DFT results

pyrochlore Lu2V2O7 [Fd-3m], double counting: following, bands: r2scan, kelvin: 600
functional: r2SCAN+DMFT at 600 K
relative spectral weight of the magnetic ions at the poorer edge of that gap: 85 %